Computed values

non-crystalline In–Ga–Zn oxide with [In]:[Ga]:[Zn] = 1:1:2, metal with a share of the trapped electrons at interstitial H (charge -1; with two electrons trapped on metals) / HSE06 ΔSCF on r2SCAN geometries (remark: not checked against measurements; a learned potential made the glass; without the cell's charged background, about 0.2 eV higher per unit of positive charge; some sites may ionize in a larger cell; some sites include a lasting rearrangement of the glass; most sites are probably less stable than at charge +1) / average Zn 2p chemical shift at 8 zinc sites from the mean zinc binding energy in the defect-free film: 0.02 eV / lowest Zn 2p chemical shift from the mean zinc binding energy in the defect-free film (8 sites where the atom is zinc): -0.28 eV / shift in Zn 2p core-electron binding energy (ΔCEBE) from the Zn average of the film without defects, maximum of 8 zinc sites: 0.26 eV
non-crystalline In–Ga–Zn oxide with [In]:[Ga]:[Zn] = 5:1:3, In atom (bonded to 5 O; 2.83 Å from the defect) at interstitial H (charge +1; as a hydroxyl; nearest metals Zn at 2.3 Å, In at 2.6 Å, In at 2.7 Å, In at 2.8 Å and In at 2.9 Å) / LAK on r2SCAN geometries (remark: such values missed their lab check, which had only other elements; a learned potential made the glass) / ¹¹⁵In quadrupole coupling C_Q (eQV_zz/h): -197 MHz